Calculated properties

1. Si(111) capped by a monolayer of H, one on each topmost Si, etch step (*Si)GeF3 + F(g) → *Si• + GeF4(g) (F• breaking the last Ge-Si back bond, from the Ge side), lateral cell area of 1.15 nm²: RPBE//r²SCAN+rVV10 (remark: not checked against measurements) overall reaction energy, separated reactants to separated products -2.45 eV
2. OH-terminated amorphous Al2O3 (7.2 OH nm⁻²), reaction OH* + triazole → C2H2N3* + H2O (triazole = 1,2,4-triazole), lateral cell area: 1.11 nm²: optB88-vdW//r²SCAN+rVV10 (remark: not checked against measurements; one patch of a glass that a learned potential made; other bonds change too; the slab has a lower form) reaction energy with the products still adsorbed, referenced to the separated reactants -0.47 eV, overall reaction energy, separated reactants to separated products 0.24 eV, byproduct desorption energy, E_des 0.71 eV
3. the reaction Al(CH3)F2* → AlF2* + CH3* on Al-terminated RuAl(100): rev-vdW-DF2 (remark: this method puts whole depositions too far uphill) reaction energy for separately adsorbed reactants and products 0.83 eV
4. β-Si3N4(0001) with mixed OH/NH termination (6.0 and 6.0 groups per nm², respectively), reaction N-H* + Ru(dmpd)2 → N-Ru(dmpd)* + Hdmpd (Ru(dmpd)2 = bis(2,4-dimethylpentadienyl)ruthenium), lateral cell area: 1.50 nm²: r²SCAN+rVV10 (remark: not checked against measurements; the slab has a lower form) reaction energy with the products still adsorbed, referenced to the separated reactants 0.31 eV, overall reaction energy, separated reactants to separated products 0.92 eV, byproduct desorption energy, E_des 0.61 eV
5. p-OSG (SiCOH) with 2 CH3 per 3 Si (cell composition Si27C18O45H54), reaction Si-O + H2O → Si-OH + H-O of one molecule with one Si-O bond, one site chosen for a low-lying TS, d(Si–O) = 1.61 Å, ∠Si–O–Si = 148°, 4 O on the attacked Si, 2 Si on the leaving O: PBE0-D3(BJ) on r²SCAN+rVV10 geometries (remark: the same calculation in r2SCAN+rVV10 missed its lab check on reaction energies; the glass is a bond-switching model) reaction energy relative to the gas-phase molecule and the pristine glass (negative = exothermic) -0.19 eV
6. surface reaction NH3* + O* ⟶ NH2* + OH* on the Ni/Si-terminated NiSi(111) slab: r²SCAN+rVV10//rev-vdW-DF2 (remark: not checked against measurements) reaction energy for separately adsorbed reactants and products 0.03 eV
7. BF2* → BF* + F* on Mo(321) precovered with 23.4 B/nm², simulation cell of 1.11 nm² in the surface plane: RPBE//rev-vdW-DF2 (remark: not checked against measurements; the surface itself rearranges; the layer rearranges into a lower form than its reference; the layer has a lower arrangement that the search missed) reaction energy for separately adsorbed reactants and products 0.30 eV
8. surface reaction CH3C(CH3)NC(CH3)(O)O_ads → CH3C(CH3)NC(CH3)O_ads + O_ads on single-crystal Cu(111): optB88-vdW//rev-vdW-DF2 (remark: not checked against measurements) reaction energy for separately adsorbed reactants and products -0.02 eV
9. bimolecular surface step from Al(CH3CH(CH2)CH3)3* + TiF4* to Al(CH3CH(CH2)CH3)3F* + TiF3* on Al3Ti(110) terminated by Al atoms: r²SCAN+rVV10//rev-vdW-DF2 (remark: this method puts whole depositions too far uphill; may include the slab's own magnetism) reaction energy for separately adsorbed reactants and products 0.26 eV
10. SiO2(101) surface (α-cristobalite) bearing 4.9 OH/nm² as single silanols, reaction O-Hf(NEt2)3* → O-Hf(NEt2)(NEtCHMe)* + HNEt2 (hydrogen transfer between ligands; following O-H* + Hf(NEt2)4 → O-Hf(NEt2)3* + HNEt2; the grafted Hf is bonded to one O and one OH of the surface), 1.63 nm² slab cell: rev-vdW-DF2//r²SCAN+rVV10 (remark: not checked against measurements) E_rxn to the isolated products, best site sampled 2.22 eV
11. surface reaction SiF2_ads → SiF_ads + F_ads on single-crystal W(110): rev-vdW-DF2 (remark: not checked against measurements) reaction energy for separately adsorbed reactants and products -0.40 eV
12. the reaction NH3* + Cl* → NH2* + HCl* on Si-terminated C49-TiSi2(021) (axes a < c < b): optB88-vdW//rev-vdW-DF2 (remark: not checked against measurements) reaction energy for separately adsorbed reactants and products 0.59 eV
13. the reaction CH3CH2CH3* → CH3CH2CH2* + H* on Si-terminated hexagonal MoSi2(10-11): r²SCAN+rVV10//rev-vdW-DF2 (remark: not checked against measurements) reaction energy for separately adsorbed reactants and products -0.48 eV
14. clean Ru(0001) surface, reaction [C6H5N]H* + HfCpCl3 → [C6H5N]Hf(C5H5)Cl2* + HCl (HfCpCl3 = trichloro(cyclopentadienyl)hafnium) at a full inhibitor layer of aniline (bound by aniline → C6H6N* + ½ H2; 1.9 per nm²), lateral cell area: 1.57 nm²: rev-vdW-DF2//r²SCAN+rVV10 (remark: not checked against measurements; other bonds change too) overall reaction energy, separated reactants to separated products -0.77 eV
15. hydrogen-passivated (2×1) reconstruction of the silicon (001) surface, outside the reaction site, reaction Cl* + H* → HCl(g) (recombinative desorption) at neighbouring atoms of two dimers in one row (Si-Cl and C-H), 2.36 nm² slab cell: rev-vdW-DF2//r²SCAN+rVV10 (remark: not checked against measurements; other bonds change too; the surface rearranged as it relaxed) ΔE to the non-interacting products (reaction energy) 3.46 eV, ΔE_rxn (adsorbed products, before desorption) 3.19 eV, E_des (product) 0.27 eV
16. Si0.5Ge0.5(100)-(2×1), with one H on each dimer atom, reaction Si-H* + PCl3 → Si-Cl* + PHCl2, 1.22 nm² cell: optB88-vdW//r²SCAN+rVV10 (remark: not checked against measurements; one random arrangement of the alloy) reaction energy with the products still adsorbed, referenced to the separated reactants -0.94 eV, overall reaction energy, separated reactants to separated products -0.57 eV, byproduct desorption energy, E_des 0.37 eV
17. decomposition of adsorbed CHCHO to adsorbed HCO and adsorbed CH on the Co(0001) surface: r²SCAN+rVV10//rev-vdW-DF2 (remark: not checked against measurements) reaction energy for separately adsorbed reactants and products 0.85 eV
18. Al(C2H5)2Cl_ads → Al(C2H5)2_ads + Cl_ads on aluminum-terminated Al3Ta(110): RPBE//rev-vdW-DF2 (remark: this method puts whole depositions too far uphill) reaction energy for separately adsorbed reactants and products 0.24 eV
19. reaction Cu(acac)* → Cu* + acac* on Al-terminated θ-CuAl2(001), acac: acetylacetonate: optB88-vdW//rev-vdW-DF2 (remark: this method puts whole depositions too far uphill; the surface itself rearranges) reaction energy for separately adsorbed reactants and products -0.21 eV
20. glassy La2O3, reaction La-O + HF → La-F + H-O of one molecule with one La-O bond, at one representative 2.46 Å La–O bond, attacked La coordinated by 7 O, leaving O by 4 La at 104°, 106° and 135° to that bond: r²SCAN+rVV10 (remark: this method missed its lab check on reaction energies; a learned potential made the glass; other bonds change too; the search is unsure in glasses with a metal; the molecule falls apart with no barrier) reaction energy relative to the gas-phase molecule and the pristine glass (negative = exothermic) -1.68 eV
21. CH3NH* dissociation to CH2NH* + H* on the Ti5Si3(0001) surface exposing both Si and Ti: RPBE//rev-vdW-DF2 (remark: not checked against measurements; its magnetic state may differ from rev-vdW-DF2's; the program warned about an electronic state) reaction energy for separately adsorbed reactants and products -0.72 eV
22. reaction Ta((CH3)3CNH)N* → TaN* + (CH3)3CNH* on N-terminated ε-TaN(10-11): rev-vdW-DF2 (remark: this method puts whole depositions too far uphill) reaction energy for separately adsorbed reactants and products -0.01 eV
23. organosilica glass (SiCOH) with equimolar CH3 and Si (model composition Si22C22O33H66), reaction Si-CH3 + HF → Si-F + CH4 of one molecule with one Si-CH3 bond, 3 typical bonds, averaged: r²SCAN on r²SCAN+rVV10 geometries (remark: the same calculation in r2SCAN+rVV10 missed its lab check on reaction energies; the glass is a bond-switching model) E_products − E_reactants (free molecule and empty glass as reactants, byproduct removed to the gas phase) -1.72 eV
24. Cu native-oxide surrogate, Cu2O(100) with 5.6 bridging OH per square nanometer, reaction O-H* + HfCl4 → O-HfCl3* + HCl at a full inhibitor layer of 3-hexyne (bound by hexyne + H* → C6H11*; 2.8 per nm²), less one molecule per cell,, lateral cell area: 1.43 nm²: r²SCAN+rVV10 (remark: not checked against measurements; other bonds change too) reaction energy with the products still adsorbed, referenced to the separated reactants -1.31 eV, overall reaction energy, separated reactants to separated products -1.12 eV
25. amorphous HfO2 with no terminating surface groups, reaction SiMe3(NMe2) → SiMe3* + NMe2* (SiMe3(NMe2) = (dimethylamino)trimethylsilane), lateral cell area: 1.19 nm²: rev-vdW-DF2//r²SCAN+rVV10 (remark: not checked against measurements; one patch of a glass that a learned potential made) ΔEr for forming the adsorbed products from the non-interacting reactants, with the surface annealed -2.24 eV
26. splitting of surface-bound PH2 into surface-bound PH and one hydrogen adatom on the (001) face of beta-Mo2N terminated by molybdenum and nitrogen: RPBE//rev-vdW-DF2 (remark: not checked against measurements; the program warned about an electronic state) reaction energy for separately adsorbed reactants and products -1.00 eV
27. the reaction NH* → H* + N* on Al-terminated γ-TiAl(110): r²SCAN+rVV10//rev-vdW-DF2 (remark: not checked against measurements; the slab's lower magnetic state isn't used) reaction energy for separately adsorbed reactants and products -0.80 eV
28. RhO(acac)* → RhO* + acac* on Rh(211), acac: acetylacetonate: rev-vdW-DF2 (remark: this method puts whole depositions too far uphill) reaction energy for separately adsorbed reactants and products -0.18 eV
29. the reaction cyclo[C(CH2CH3)(SiCl3)CHCHCHCH]* → (EtCp)* + SiCl3* on Ni-terminated δ-Ni2Si(100) (axes b < a < c): optB88-vdW//rev-vdW-DF2 (remark: not checked against measurements) reaction energy for separately adsorbed reactants and products -1.16 eV
30. Ge(100)-(2×1), with one Cl on each dimer atom, etch step (*Ge)2GeCl2 → the surface without it + GeCl2(g) (GeCl2 leaving; once the site has reacted with 1 Cl2), 1.28 nm² cell: RPBE//r²SCAN+rVV10 (remark: r2SCAN+rVV10 missed its lab check on desorption; includes the strain of a crowded layer) ΔEr for forming the separated products -1.20 eV, reaction energy of the product desorption step -0.74 eV
31. the reaction Ni(CH3CH(CH3)NC(CH3)NC(CH3)CH3)* → Ni* + CH3CH(CH3)NC(CH3)NC(CH3)CH3* on Al/Ni-terminated NiAl(110): optB88-vdW//rev-vdW-DF2 (remark: this method puts whole depositions too far uphill) reaction energy for separately adsorbed reactants and products 0.33 eV
32. elementary step CNH2* → NH2* + C* on IrAl(110) with mixed Al/Ir termination: r²SCAN+rVV10//rev-vdW-DF2 (remark: not checked against measurements) reaction energy for separately adsorbed reactants and products 0.88 eV